- a-Al2O3 functionalized with OH at 7.2 groups/nm², N atom (bonded to 2 C and Mo, and to Al of the surface) of intact adsorbed Mo(NtBu)2(NMe2)2, coverage 0.45 per nm²: r²SCAN ΔSCF on r²SCAN+rVV10 geometries (remark: not checked against measurements; one small patch, and a learned potential made the glass; the surface is metastable, as it has a lower form; at best metastable, as a reacted form is lower; a bond of the surface opens) N 1s ΔEB vs. gas-phase Mo(NtBu)2(NMe2)2 N bonded to 2 C and Mo 0.93 eV, initial-state part of the N 1s shift (relative to N bonded to 2 C and Mo in gaseous Mo(NtBu)2(NMe2)2) 1.44 eV, final-state (screening) part of the N 1s shift (relative to N bonded to 2 C and Mo in gaseous Mo(NtBu)2(NMe2)2) -0.51 eV
- SiO2/Si3N4, N atom (bonded to 3 Si at 1.75 to 1.90 Å; 3.2 Å from the defect's centre; 3.1 Å into the amorphous Si3N4 from the interface) at an O vacancy (charge 0; 0.3 Å into the amorphous Si3N4 from the interface) in a stack: PBEsol ΔSCF on HSE06 geometries (remark: atoms' shifts narrowly missed their lab check; one small model of the interface) ΔBE(N 1s) vs. the interior mean of defect-free amorphous Si3N4 0.37 eV, N 1s initial-state shift with respect to the average binding energy in the interior of the amorphous Si3N4 without the defect 0.66 eV, final-state contribution to the N 1s core-level shift relative to the mean line inside defect-free amorphous Si3N4 -0.29 eV
- HfZrO4 (space group Pc), nitrogen–tantalum defect pair (N_O–Ta_Hf), polar orthorhombic phase, Hf and Zr in alternate (001) planes, charge -2, on the O site with 2 Hf at 2.13 to 2.25 Å and 2 Zr at 2.13 to 2.26 Å, atom: N with 1 Ta at 1.98 Å, 2 Zr at 2.15 to 2.21 Å and 1 Hf at 2.21 Å, part of the defect: HSE06 ΔSCF on r²SCAN geometries (remark: such values missed their lab check) N 1s core-level binding energy shift relative to substitutional N on the O site in charge state -1 0.26 eV
- TiN(001)/monoclinic ZrO2(010)/TiN(001) capacitor with excess oxygen (5.5 atoms/nm²), N atom (bonded to 6 Ti at 2.10 to 2.20 Å; 2.9 Å from the defect's centre; 4.3 Å into the electrode from the electrode's other outer plane) at O on N's site (4.3 Å into the electrode from the electrode's outer plane) in a stack: r²SCAN ΔSCF (remark: atoms' shifts narrowly missed their lab check; one small model of the interface) N 1s core-level shift relative to the same atom in the defect-free structure -0.05 eV
- clean Ta(110) surface, N atom (in C6H18N3Si; bonded to 2 C and Si, and to Ta of the surface; one of 2 alike) of reacted SiH(NMe2)3 (split into C6H18N3Si (on Ta) and H (on Ta)), coverage 0.81 per nm²: r²SCAN ΔSCF on r²SCAN+rVV10 geometries (remark: not checked against measurements; other products may be lower) EB(N 1s) + Φ(adsorbate-free surface) − EB(N 1s, N bonded to 2 C and Si in gas-phase SiH(NMe2)3) 0.23 eV, initial-state part of the N 1s shift (relative to N bonded to 2 C and Si in gaseous SiH(NMe2)3, after adding the adsorbate-free surface's work function) 2.72 eV, final-state (screening) part of the N 1s shift (relative to N bonded to 2 C and Si in gaseous SiH(NMe2)3, after adding the adsorbate-free surface's work function) -2.49 eV
- bare InP (110) substrate, N atom (bonded to 2 C and Hf; one of 2 alike) of intact adsorbed HfCp(NMe2)3, coverage 0.68 per nm²: PBEsol ΔSCF on r²SCAN+rVV10 geometries (remark: not checked against measurements) N 1s CLS referenced to N bonded to 2 C and Hf in free CpHf(NMe2)3, average of 3 like atoms 0.41 eV
- SiO2 on the polar faces of GaN, N atom (bonded to 4 Ga at 1.96 to 2.00 Å; 2.9 Å from the defect's centre; 1.6 Å into the GaN from the interface at the Ga face (0001) of GaN) at an N vacancy (charge -1; 3.9 Å into the GaN from the interface at the Ga face (0001) of GaN) in a stack: HSE06 ΔSCF (remark: atoms' shifts narrowly missed their lab check; one small model of the interface) N 1s core-level shift relative to the same atom in the defect-free structure -0.49 eV
- α-cristobalite SiO2(101) with 4.9 single silanols per nm², N atom (in C12H30HfN3; bonded to 2 C and Hf; one of 3 alike) of the adsorbed product of the step O-H* + Hf(NEt2)4 → O-Hf(NEt2)3* + HNEt2, coverage 0.61 per nm²: r²SCAN ΔSCF on r²SCAN+rVV10 geometries (remark: not checked against measurements; the product may have lower forms) ΔBE N 1s vs. TDEAH(g), N bonded to 2 C and Hf 0.21 eV, initial-state part of the N 1s shift (relative to N bonded to 2 C and Hf in gaseous Hf(NEt2)4) 0.65 eV
- monoclinic HfO2, niobium–nitrogen defect pair (Nb_Hf–N_i), charge +2, atom: N with 2 O at 1.44 to 1.49 Å, 1 Nb at 2.07 Å and 1 Hf at 2.60 Å, part of the defect: PBEsol ΔSCF on r²SCAN geometries (remark: such values missed their lab check) N 1s core-level binding energy shift relative to substitutional N on the O site in charge state -1 5.98 eV
- p(2×1)-O/W(110) (0.5 ML, threefold hollow), N atom (in C6H18HfN3; bonded to 2 C and Hf; one of 2 alike) of the adsorbed product of the step Hf(NMe2)4 → Hf(NMe2)3* + NMe2*, coverage 0.88 per nm²: r²SCAN ΔSCF on r²SCAN+rVV10 geometries (remark: not checked against measurements; the product may have lower forms; the hole is probably overscreened in this small cell) BE(N 1s) + Φ(adsorbate-free surface) − BE(N 1s, N bonded to 2 C and Hf in Hf(NMe2)4 gas) 0.13 eV, final-state (screening) part of the N 1s shift (relative to N bonded to 2 C and Hf in gaseous Hf(NMe2)4, after adding the adsorbate-free surface's work function) -1.48 eV
- clean Mo(110) surface, N atom (in C2H6N; bonded to 2 C, and to 2 Mo of the surface) of the adsorbed product of the step Ta(NMe2)5 → Ta(NMe2)4* + NMe2*, coverage 0.89 per nm²: RPBE ΔSCF on r²SCAN+rVV10 geometries (remark: not checked against measurements; the product may have lower forms) core-level N 1s binding-energy shift (relative to N bonded to 2 C and Ta in gaseous Ta(NMe2)5, a mean over 5 such atoms, after adding the adsorbate-free surface's work function) 0.24 eV
- Si3N4/GaN structure with polar interfaces, N atom (bonded to 4 Ga at 1.94 to 2.08 Å; 3.1 Å from the defect's centre; 6.0 Å into the GaN from the interface at the N face (000-1) of GaN) at an N vacancy (charge -1; 6.0 Å into the GaN from the interface at the N face (000-1) of GaN) in a stack: HSE06 ΔSCF (remark: atoms' shifts narrowly missed their lab check; one small model of the interface) N 1s core-level shift relative to the same atom in the defect-free structure -0.46 eV
- ruthenium (0001) bearing a complete H adlayer in the fcc positions, N atom (in C11H24HfN3, which has no bond to the surface; bonded to H, 2 C and Hf) of reacted HfCp(NMe2)3 (turned into C11H24HfN3 (with H from the slab, with no bond to the surface)), coverage 0.99 per nm²: PBEsol ΔSCF on r²SCAN+rVV10 geometries (remark: not checked against measurements; other products may be lower; the hole is probably overscreened in this small cell; a charge-transfer final state, so the main line may lie higher) core-level N 1s binding-energy shift (relative to N bonded to 2 C and Hf in gaseous HfCp(NMe2)3, a mean over 3 such atoms, after adding the adsorbate-free surface's work function) 2.79 eV
- wurtzite GaN (space group P63mc), B on Ga's site next to Li on Ga's site, charge -2, atom: N with 1 B at 1.55 Å, 2 Ga at 1.93 Å and 1 Li at 2.14 Å, 1.5 Å from the defect: PBEsol ΔSCF on r²SCAN geometries (remark: such values missed their lab check) N 1s BE shift vs. pristine crystal -1.46 eV
- hydroxyl-covered monoclinic ZrO2(-111) with a bridging OH density of 4.5 × 10¹⁴ cm⁻², N atom (bonded to 2 C and Hf) of intact adsorbed HfCp(NMe2)3, coverage 0.75 per nm²: HSE06 ΔSCF on r²SCAN+rVV10 geometries (remark: not checked against measurements; partly dissociated, with a bond stretched by over 18%; at best metastable, as a reacted form is lower; a bond of the surface opens) N 1s CLS referenced to N bonded to 2 C and Hf in free CpHf(NMe2)3, average of 3 like atoms -0.98 eV
- a-Si3N4 terminated by F (4.3 nm⁻²) and NH (4.3 nm⁻²), N atom (bonded to 2 C and Hf, and to Si of the surface) of intact adsorbed Hf(NMe2)4, coverage 0.86 per nm²: r²SCAN ΔSCF on r²SCAN+rVV10 geometries (remark: not checked against measurements; one small patch, and a learned potential made the glass; the surface is metastable, as it has a lower form) core-level shift (CLS) of N 1s referenced to the N atom with 2 C and one Hf as nearest neighbors in an isolated Hf(NMe2)4 molecule 0.85 eV, initial-state N 1s binding energy shift (vs. N bound to 2 C and Hf in gaseous TDMAH) 1.87 eV, final-state contribution to the N 1s binding energy shift relative to N bonded to 2 C and Hf in gas-phase Hf(NMe2)4 -1.02 eV
- nitrided SiO2 on the (0001) and (000-1) faces of 4H-SiC, N atom (bonded to 4 Si at 1.80 to 1.92 Å; 4.2 Å from the defect's centre; 1.0 Å into the amorphous SiO2 from the interface at the Si face (0001) of 4H-SiC) at an O vacancy (charge +2; 3.9 Å into the amorphous SiO2 from the interface at the Si face (0001) of 4H-SiC) in a stack: HSE06 ΔSCF (remark: atoms' shifts narrowly missed their lab check; one small model of the interface; not converged with the cell's size) N 1s core-level shift relative to the same atom in the defect-free structure 2.38 eV
- pseudomorphic Al0.25Ga0.75N layer on a GaN(0001) substrate, N atom (bonded to 4 Ga at 1.91 to 1.96 Å; 3.2 Å from the defect's centre; 1.6 Å into the GaN from the interface at the Ga face (0001) of GaN) at an N vacancy with added O (charge +1; 1.6 Å into the GaN from the interface at the Ga face (0001) of GaN) in a stack: r²SCAN ΔSCF on HSE06 geometries (remark: atoms' shifts narrowly missed their lab check; one small model of the interface; the alloy is an ordered stand-in) N 1s core-level shift relative to the mean binding energy inside defect-free GaN 0.51 eV
- h-BN (space group P63/mmc), carbon–magnesium defect pair (C_B–Mg_B), at the measured lattice, charge 0, atom: N with 1 C at 1.30 Å, 1 B at 1.44 Å and 1 Mg at 1.94 Å, 1.3 Å from the defect: PBEsol ΔSCF on r²SCAN geometries (remark: such values missed their lab check) N 1s BE shift vs. pristine crystal -0.48 eV
- Si0.5Ge0.5(100)-(2×1), with one H on each dimer atom, N atom (in C4H12NSi; bonded to 2 C and Si) of the adsorbed product of the step Si-H* + SiH2(NEt2)2 → Si-SiH2(NEt2)* + HNEt2, coverage 0.82 per nm²: HSE06 ΔSCF on r²SCAN+rVV10 geometries (remark: not checked against measurements; one random arrangement of the alloy; the product may have lower forms) shift in N 1s binding energy relative to N bonded to 2 C and Si in the gas-phase SiH2(NEt2)2 molecule -0.83 eV
- bare 4H-SiC(11-20), N atom (bonded to 2 C and Hf) of intact adsorbed Hf(NMe2)4, coverage 0.93 per nm²: r²SCAN ΔSCF on r²SCAN+rVV10 geometries (remark: not checked against measurements; partly dissociated, with a bond stretched by over 18%) core-level shift (CLS) of N 1s referenced to the N atom with 2 C and one Hf as nearest neighbors in an isolated Hf(NMe2)4 molecule 1.47 eV, initial-state N 1s binding energy shift (vs. N bound to 2 C and Hf in gaseous TDMAH) 2.78 eV, final-state contribution to the N 1s binding energy shift relative to N bonded to 2 C and Hf in gas-phase Hf(NMe2)4 -1.31 eV
- Si3N4 on Si(111), N atom (bonded to 1 H at 1.04 Å and 3 Si at 1.79 to 1.90 Å; 5.2 Å from the defect's centre; 1.6 Å into the amorphous Si3N4 from the interface) at an N vacancy (charge +1; 1.2 Å into the amorphous Si3N4 from the interface) in a stack: PBEsol ΔSCF on HSE06 geometries (remark: atoms' shifts narrowly missed their lab check; one small model of the interface; atoms move off their sites) N 1s core-level shift relative to the same atom in the defect-free structure 1.84 eV, N 1s core-level shift in the initial-state approximation, with respect to the same atom in the absence of the defect 2.10 eV, final-state contribution to the N 1s core-level shift relative to the same atom without the defect -0.26 eV
- wurtzite AlN (space group P63mc), B on Al's site next to Sc on Al's site, charge 0, atom: N with 1 B at 1.62 Å, 2 Al at 1.91 to 1.92 Å and 1 Sc at 2.08 Å, 1.6 Å from the defect: r²SCAN ΔSCF (remark: such values missed their lab check) N 1s BE shift vs. pristine crystal -0.15 eV, initial-state term of ΔEB(N 1s) (defective minus perfect crystal) 0.05 eV, screening contribution to the N 1s binding-energy shift with respect to the pristine crystal -0.20 eV
- clean Pt(111) surface, N atom (in C6H18N3Ti; bonded to 2 C and Ti) of the adsorbed product of the step Ti(NMe2)4 → Ti(NMe2)3* + NMe2*, coverage 0.94 per nm²: r²SCAN ΔSCF on r²SCAN+rVV10 geometries (remark: not checked against measurements; the program warned about the relaxation's electronic state; the product may have lower forms) N 1s binding energy shift with respect to N bound to 2 C and one Ti in gas-phase TDMAT (work function of the adsorbate-free surface added) 0.72 eV, initial-state part of the N 1s shift (relative to N bonded to 2 C and Ti in gaseous Ti(NMe2)4, after adding the adsorbate-free surface's work function) 2.53 eV, final-state (screening) part of the N 1s shift (relative to N bonded to 2 C and Ti in gaseous Ti(NMe2)4, after adding the adsorbate-free surface's work function) -1.81 eV
- Si4O5N2/Si(001), N atom (bonded to 3 Si at 1.74 to 1.85 Å; 3.0 Å from the defect's centre; 2.0 Å into the amorphous Si4O5N2 from the interface) at an N vacancy (charge +1; 1.6 Å into the amorphous Si4O5N2 from the interface) in a stack: PBEsol ΔSCF on HSE06 geometries (remark: atoms' shifts narrowly missed their lab check; one small model of the interface) ΔBE(N 1s) vs. the interior mean of defect-free amorphous Si4O5N2 0.14 eV, N 1s initial-state shift with respect to the average binding energy in the interior of the amorphous Si4O5N2 without the defect 0.83 eV, final-state contribution to the N 1s core-level shift relative to the mean line inside defect-free amorphous Si4O5N2 -0.69 eV
- Al2O3 on GaN(0001), N atom (bonded to 1 N at 1.52 Å and 3 Ga at 2.02 to 2.10 Å; 1.6 Å from the defect's centre; 6.4 Å into the GaN from the interface at the N face (000-1) of GaN) at a Ga vacancy (charge +3; 6.1 Å into the GaN from the interface at the Ga face (0001) of GaN) in a stack: PBEsol ΔSCF on HSE06 geometries (remark: atoms' shifts narrowly missed their lab check; one small model of the interface; the glass has partly ordered; atoms move off their sites) N 1s core-level shift relative to the mean binding energy inside defect-free GaN 2.01 eV, ΔE_init(N 1s) relative to the mean binding energy inside defect-free GaN 2.21 eV, screening contribution to the N 1s core-level shift, referenced to the average inside the GaN without the defect -0.20 eV
- clean wurtzite ZnO(10-10), N atom (in C6H18N3Sn; bonded to 2 C and Sn) of the adsorbed product of the step Sn(NMe2)4 → Sn(NMe2)3* + NMe2*, coverage 0.75 per nm²: r²SCAN ΔSCF on r²SCAN+rVV10 geometries (remark: not checked against measurements; the product may have lower forms) N 1s BE shift vs. N bonded to 2 C and Sn in Sn(NMe2)4(g) 0.02 eV, N 1s core-level shift in the initial-state approximation, referenced to N bonded to 2 C and Sn in gaseous tetrakis(dimethylamino)tin 1.07 eV, core-hole screening contribution to the nitrogen 1s shift relative to N bonded to 2 C and Sn in gaseous Sn(NMe2)4 -1.05 eV
- Al2SiO5 on GaN(0001), N atom (bonded to 1 Ge at 1.92 Å and 3 Ga at 1.96 to 2.02 Å; bonded to the added Ge; 1.5 Å into the GaN from the interface at the Ga face (0001) of GaN) at a Ga dangling bond (backed by three N) with Ge in place of the Ga (charge +1; spin moment 1 μB; 0.9 Å into the GaN from the interface at the Ga face (0001) of GaN) in a stack: PBEsol ΔSCF on HSE06 geometries (remark: atoms' shifts narrowly missed their lab check; one small model of the interface; the mean of any spin-split line) N 1s core-level shift relative to the mean binding energy inside defect-free GaN 0.92 eV
- clean Cu(111) surface, N atom (bonded to 3 C and Al) of intact adsorbed AlH3(NEtMe2), coverage 1.14 per nm²: PBEsol ΔSCF on r²SCAN+rVV10 geometries (remark: not checked against measurements; at best metastable, as a reacted form is lower; the hole is probably overscreened in this small cell) core-level N 1s binding-energy shift (relative to N bonded to 3 C and Al in gaseous AlH3(NEtMe2), after adding the adsorbate-free surface's work function) -0.27 eV
- a-InGaZnO4 functionalized with OH at 6.9 groups/nm², N atom (in C6H16HfN2; bonded to 2 C and Hf) of the adsorbed product of the step O-H* + O-Hf(NEtMe)3* → (O)2Hf(NEtMe)2* + HNEtMe (earlier: Hf(NEtMe)4 binds at O-H and loses NEtMe as HNEtMe), coverage 0.86 per nm²: HSE06 ΔSCF on r²SCAN+rVV10 geometries (remark: not checked against measurements; one small patch, and a learned potential made the glass; the surface is metastable, as it has a lower form; the product may have lower forms) N 1s CLS (reference: N bound to 2 C and 1 Hf in gas-phase TEMAHf) 0.16 eV
- Ir(111) with one fcc-bound O atom per four top-layer Ir atoms (2×2 periodicity), N atom (bonded to 2 C and Si; one of 2 alike) of intact adsorbed SiH2(NMe2)2, coverage 0.98 per nm²: PBEsol ΔSCF on r²SCAN+rVV10 geometries (remark: not checked against measurements; at best metastable, as a reacted form is lower) core-level N 1s binding-energy shift (relative to N bonded to 2 C and Si in gaseous SiH2(NMe2)2, after adding the adsorbate-free surface's work function) 0.17 eV
- OH/H-terminated Si(100)-(2×1) (one of each per dimer, all OH on the same side of the dimer row), N atom (in C16H41HfN4; bonded to 2 C and Hf; one of 3 alike) of reacted Hf(NEt2)4 (turned into C16H41HfN4 (with H from the slab, on O)), coverage 0.42 per nm²: r²SCAN ΔSCF on r²SCAN+rVV10 geometries (remark: not checked against measurements; the surface is metastable, as it has a lower form; other products may be lower) ΔBE N 1s vs. TDEAH(g), N bonded to 2 C and Hf -0.49 eV, initial-state part of the N 1s shift (relative to N bonded to 2 C and Hf in gaseous Hf(NEt2)4) 0.51 eV, final-state (screening) part of the N 1s shift (relative to N bonded to 2 C and Hf in gaseous Hf(NEt2)4) -1.00 eV